ScTaPb₃Ge (C2, no. 5) / DFT-PBE (remark: doubtful: the cell and its end members may not have kept one structure) / enthalpy of mixing ΔH_mix from the F222 end members ScTaGe₄ and ScTaPb₄ 76.91 meV atom⁻¹